{"formula": "clean Ta(110)", "case": "C atom (bonded to 3 H and C) of intact adsorbed EtSH, coverage 0.81 per nm²", "xc": "RPBE ΔSCF on r2SCAN+rVV10 geometries", "remark": "not checked against measurements; at best metastable, as a reacted form is lower; a charge-transfer final state, so the main line may lie higher", "core-level C 1s binding-energy shift (relative to C bonded to 3 H and C in gaseous EtSH, after adding the adsorbate-free surface's work function) [eV]": -0.99}
{"formula": "(101)-oriented alpha-cristobalite SiO2 with 4.9 Q3 Si-OH surface sites per nm²", "case": "band of the rock of CH3 bonded to Si (mixed with the motion of the slab's own bonds; the 3rd highest in wavenumber of 3 such; one mode per cell) at the reacting site before the step O-SiMe3* + AlCl3 → O-AlCl2* + SiMe3Cl (earlier: SiMe3(NMe2) binds at O-H and loses NMe2 as HNMe2), 1.6 nm² cell", "xc": "DFT-PBEsol", "remark": "not checked against measurements; less sure, as it couples to atoms that were held; rough, from few k-points", "infrared intensity (per cell, summed over both in-plane directions) [km/mol]": 280}
{"formula": "Si0.5Ge0.5(100)(2×1) with two Cl per dimer (one on each atom)", "case": "etch step (*Ge)(*Si)GeCl2 + H(g) → (*Si)GeHCl2 + *Ge• (H• breaking the Ge-Ge back bond; once the site has reacted with 1 Cl2), at a site with one Ge that starts bonded to Cl at 2.18, Cl at 2.27, Si at 2.44 and Ge at 2.52 Å, whose 2.52 Å bond breaks, 1.22 nm² cell", "xc": "r2SCAN+rVV10", "remark": "includes the strain of a crowded layer; its k-points omit Γ, so the gap may be too wide; one random arrangement of the alloy", "highest occupied level of the slab (before the step, relative to vacuum) [eV]": -6.28, "lowest unoccupied level of the slab (before the step, relative to vacuum) [eV]": -4.85}
{"formula": "m-hafnium(IV) oxide", "case": "Hf-site Li, charge -3, C1 symmetry, atom: the defect's Li, with 4 O as neighbours", "xc": "DFT (r2SCAN)", "single-atom (Einstein) wavenumber (stiffest axis, with all other atoms held) [cm-1]": 401, "single-atom (Einstein) wavenumber (middle axis, with all other atoms held) [cm-1]": 297, "single-atom (Einstein) wavenumber (softest axis, with all other atoms held) [cm-1]": 242}
{"formula": "gas-phase reaction ReMe(CO)5 → Re(CO)5 + Me", "xc": "a collision-limit estimate on ωB97M(2)//PBE0-D3(BJ)", "remark": "not checked against measurements", "log10 of an upper bound on the high-pressure rate constant in s⁻¹ (200 °C)": -9.6, "log10 of an upper bound on the high-pressure rate constant in s⁻¹ (300 °C)": -4.8, "log10 of an upper bound on the high-pressure rate constant in s⁻¹ (400 °C)": -1.4}
{"formula": "anatase titanium(IV) oxide", "case": "Mg–N complex (Mg_Ti–N_O), charge 0, spin 1/2, about Cs symmetry, nucleus: O with 1 N at 1.36 Å and 3 Ti at 2.06 to 2.60 Å, 1.36 Å from the atom with the most spin", "xc": "hybrid DFT (HSE06)", "net p spin on the atom (in its PAW sphere) [electrons]": 0.243}
{"formula": "H2O on the clean (11-20) surface of 4H-polytype SiC", "case": "coverage 0.93 per nm², reacted: split into OH (on Si) and H (on C), 1 O-H bond opened", "xc": "r2SCAN+rVV10", "net Bader charge on the adsorbate's original atoms [e]": -0.75, "vacuum level shift on adsorption [eV]": 0.03}
{"formula": "amorphous oxide of In and Zn in the atomic ratio 5:1", "case": "O atom (neighbours In at 2.09 Å (which has 5 O), In at 2.13 Å (5 O), In at 2.20 Å (6 O), In at 2.28 Å (5 O)), defect-free, quenched sample 2, 1 eV broadening, energy scale calibrated to ZnO's measured peak", "xc": "r2SCAN with a full core hole", "remark": "not checked against measurements; a learned potential made the glass", "peak cross-section of the O K-edge absorption (1st of 2 peaks) [Mb]": 1.09, "peak cross-section of the O K-edge absorption (2nd of 2 peaks) [Mb]": 0.91}
{"formula": "the gas-phase oxidative addition NbCp(CO)3 + H2O → NbHCp(OH)(CO)3", "xc": "PBE0-D3(BJ)//ωB97X-D3(BJ)", "remark": "the same calculation in ωB97M-V missed its lab check on activation energies", "activation enthalpy at 298 K (from separated reactants, singlet path) [kJ/mol]": 26.3}
{"formula": "wurtzite aluminium nitride", "sg": "P63mc, no. 186", "case": "Ge–Si complex (Ge_Al–Si_Al), charge 0", "xc": "DFT (r2SCAN)", "remark": "such values missed their lab check", "initial-state N 1s binding-energy shift from the perfect crystal (one atom 1.6 Å from the defect's centre) [eV]": -0.69, "initial-state N 1s binding-energy shift from the perfect crystal (one atom 2.2 Å from the defect's centre) [eV]": 0.23, "initial-state N 1s binding-energy shift from the perfect crystal (mean over 2 atoms 2.3 Å from the defect's centre) [eV]": 0.90, "initial-state N 1s binding-energy shift from the perfect crystal (mean over 2 atoms 3.2 Å from the defect's centre) [eV]": 0.00, "initial-state N 1s binding-energy shift from the perfect crystal (one atom 3.3 Å from the defect's centre) [eV]": 0.13, "initial-state N 1s binding-energy shift from the perfect crystal (mean over 2 atoms 4.0 Å from the defect's centre) [eV]": -0.47}
{"formula": "clean Ru(0001)", "case": "Si atom (bonded to 3 O and C) of intact adsorbed Si(nPr)(OMe)3, coverage 0.63 per nm²", "xc": "r2SCAN ΔSCF on r2SCAN+rVV10 geometries", "remark": "not checked against measurements", "core-level Si 2p3/2 binding-energy shift (relative to Si bonded to 3 O and C in gaseous Si(nPr)(OMe)3, after adding the adsorbate-free surface's work function) [eV]": 0.47, "initial-state part of the Si 2p3/2 shift (relative to Si bonded to 3 O and C in gaseous Si(nPr)(OMe)3, after adding the adsorbate-free surface's work function) [eV]": 2.33, "final-state (screening) part of the Si 2p3/2 shift (relative to Si bonded to 3 O and C in gaseous Si(nPr)(OMe)3, after adding the adsorbate-free surface's work function) [eV]": -1.86}
{"formula": "tetragonal P42/nmc HfO2 with La substituting 3.12% of the cation sites and H substituting 1.56% of the anion sites", "case": "stress-free, one quasi-random Hf31LaO63H cell", "xc": "DFT-PBEsol", "remark": "the same calculation in r2SCAN+rVV10 missed its lab check; the tetragonal cell is distorted, and is tetragonal only on average; the cell is held, and may deform if free; linear only in small fields; functionals disagree widely", "mean static permittivity (at fixed strain)": 80.1, "lowest principal static permittivity (at fixed strain)": 20.1, "middle principal static permittivity (at fixed strain)": 88.2, "highest principal static permittivity (at fixed strain)": 132.1}
{"formula": "alpha-Al2O3", "sg": "R-3c", "case": "Tc on Al's site, charge 0, spin 1, about C1 symmetry, nucleus: Al with 6 O at 1.85 to 1.96 Å, 2.84 Å from the atom with the most spin", "xc": "DD-PBE0 on HSE06 geometries", "remark": "the isotropic part lacks core polarization", "isotropic ²⁷Al hyperfine coupling a [MHz]": 4.99, "axial ²⁷Al hyperfine coupling b (A∥ = a + 2b) [MHz]": 0.79}
{"formula": "underdense amorphous InGaZnO4 of density 5.24 g/cm³", "case": "O atom (bonded to 1 In, 1 Ga and 1 Zn; to 1 In, 1 Ga and 2 Zn without the defect; 3.37 Å from the defect) at interstitial H (charge -1; as a hydroxyl; nearest metals Zn at 2.5 Å, Zn at 2.6 Å, In at 2.8 Å, Ga at 2.9 Å and Zn at 3.1 Å)", "xc": "LAK on r2SCAN geometries", "remark": "such values missed their lab check; a learned potential made the glass; the structure isn't a minimum in HSE06; metals trap two of the electrons, and in HSE06 such forms are almost never as stable as charge +1", "quadrupole coupling C_Q of ¹⁷O [MHz]": 4.04}
{"formula": "a-InGaZnO (In:Ga:Zn = 1:3:6)", "case": "O atom (neighbours Zn at 1.98 Å (which has 4 O), Zn at 2.03 Å (5 O), Zn at 2.05 Å (4 O), In at 2.18 Å (5 O)), defect-free, quenched sample 8, 1 eV broadening, energy scale calibrated to ZnO's measured peak", "xc": "LAK with a full core hole on r2SCAN geometries", "remark": "such values missed their lab check; a learned potential made the glass", "onset of the O K-edge absorption (where the cross-section reaches 0.25 Mb) [eV]": 531.73, "centroid of the O K-edge absorption (over 528 to 548 eV) [eV]": 538.37, "peak energy of the O K-edge absorption (1st of 2 peaks) [eV]": 533.9, "peak energy of the O K-edge absorption (2nd of 2 peaks) [eV]": 539.1}
{"formula": "bare Mo(110)", "case": "band of the antisymmetric W-F stretch of F bonded to Mo and W (the higher in wavenumber of 2 such; one mode per cell) at the reacting site before the step WF4* → WF3* + F* (earlier: WF6 dissociates at its bond to F, then the fragment gives F to the face), 1.1 nm² cell", "xc": "r2SCAN+rVV10", "remark": "not checked against measurements", "infrared intensity (per cell, field normal to the surface) [km/mol]": 1.4}
{"formula": "rhombohedral LaAlO3", "sg": "R-3c", "case": "interstitial Ni", "xc": "DFT (r2SCAN)", "remark": "a lower state may be missing", "unpaired electrons (charge +3)": 1, "unpaired electrons (charge +2)": 0.0, "unpaired electrons (charge +1)": 1, "unpaired electrons (charge 0)": 0.0, "local moment on the Ni atom (charge +3, in its PAW sphere) [μB]": 0.28, "local moment on the Ni atom (charge +1, in its PAW sphere) [μB]": 0.80}
{"formula": "S diffusion into the Al-terminated Al3Ta(110) surface", "case": "1.4 S atoms/nm², from its most stable site on the surface to that 2.15 to 5 Å deep", "xc": "RPBE on rescaled rev-vdW-DF2 geometries", "remark": "not checked against measurements; the saddle leads to a state with a displaced host atom", "overall barrier (without zero-point energy) [eV]": 6.16}
{"formula": "clean Rh(111)", "case": "C atom (bonded to H, 2 C and Pt) of intact adsorbed Pt(MeCp)Me3, coverage 1.01 per nm²", "xc": "r2SCAN+rVV10", "remark": "partly dissociated, with a bond stretched by over 18%", "bond length C-H [Å]": 1.10, "shortest bond length C-C [Å]": 1.50, "longest bond length C-C [Å]": 1.52, "bond length C-Pt [Å]": 2.20, "height above the adsorbate-free surface's top heavy atom [Å]": 2.6}
{"formula": "S/Ag(111) with 1.2 S atoms nm⁻² adsorbed on the originally clean surface", "case": "0.86 nm² cell", "xc": "r2SCAN+rVV10", "number of broken back bonds in the cell": 0}
{"formula": "a-InGaZnO (In:Ga:Zn = 4:2:3)", "case": "O atom (bonded to 3 In and 1 Zn; 3.06 Å from the defect) at an O vacancy holding two H (charge 0; as two H on metals; the missing O was bonded to 1 In, 1 Ga and 2 Zn; nearest metals Ga at 1.6 Å, Zn at 1.9 Å, In at 2.5 Å, Zn at 2.7 Å and Zn at 3.4 Å)", "xc": "HSE06 on r2SCAN geometries", "remark": "such values missed their lab check; a learned potential made the glass; the sign means little, as η is near 1", "quadrupole coupling C_Q of ¹⁷O [MHz]": -2.36}
{"formula": "2H-tungsten(IV) selenide", "case": "N–Nb complex (N_Se–Nb_W), 2H polytype, at the measured lattice, charge -1, Cs symmetry", "xc": "DFT-PBEsol", "mean distance from N to 2 W neighbours (for the defect's N) [Å]": 1.992}
{"formula": "reaction of W(NH2)2F4 with NH3 to form W(NH2)3F3 and HF in the gas phase", "xc": "transition-state theory with Eckart tunneling on PW6B95-D3(BJ)//ωB97X-D3(BJ)", "remark": "the same calculation in ωB97M-V missed its lab check on rates", "log10 of the rate constant in cm³ molecule⁻¹ s⁻¹ (100 °C, high-pressure limit)": -25.1, "log10 of the rate constant in cm³ molecule⁻¹ s⁻¹ (200 °C, high-pressure limit)": -22.9, "log10 of the rate constant in cm³ molecule⁻¹ s⁻¹ (300 °C, high-pressure limit)": -21.4, "log10 of the rate constant in cm³ molecule⁻¹ s⁻¹ (400 °C, high-pressure limit)": -20.3}
{"formula": "shorted capacitor of wurtzite Al0.67Sc0.33N (0001) on Mo(110) and under Ti-ended TiN(111)", "case": "8 cation planes thick, ordered alloy with zigzag chains of the rarer cation, bcc Mo and rock-salt TiN strained to fit the film, abrupt single-domain model, at the top electrode", "xc": "r2SCAN+rVV10", "remark": "this method missed its lab check; the top electrode is strained by up to 5.6%; includes any change in the interface's bonding", "change in the electron barrier on polarization switching (pointing away from the electrode minus toward it) [eV]": -1.11, "effective screening length [Å]": -0.044}